## Bi2Te3-type In₂Te₃
LDA (VWN) results
remark: doubtful: it includes the strain energy of another functional's geometry
energy relative to the Imm2 structure: -5.10 meV/atom

## BaCaZr₂O₆ (No. 123)
r2SCAN+D3(BJ) results
energy relative to the Imm2 structure: 56.96 meV/atom

## rock salt GeC
vdW-DF-cx results
remark: doubtful: it includes the strain energy of another functional's geometry
energy relative to the Imm2 structure: 304.9 meV/atom

## ilmenite-type ZnSiO₃ (No. 148)
PBEsol+U results
energy relative to the Imm2 structure: -98.66 meV/atom

## CaSrSn₂Se₆ (No. 123)
SevenNet-l3i5 (machine-learned potential) results
energy relative to the Imm2 structure: 247.1 meV/atom

## MgSiO₃ (No. 44), started as Cm
DFT-PBEsol results
energy relative to the Imm2 structure: 0.00 meV/atom

## SiGe (No. 194)
revPBE results
remark: doubtful: it includes the strain energy of another functional's geometry
energy relative to the Imm2 structure: 351.8 meV/atom

## SnC (No. 187)
PET-MAD-S 1.6 (machine-learned potential) results
remark: doubtful: it includes the strain energy of another functional's geometry
energy relative to the Imm2 structure: 598.4 meV/atom

## 2H-SiC (No. 186), started as wurtzite
DFT-PBEsol results
energy relative to the Imm2 structure: -655.7 meV/atom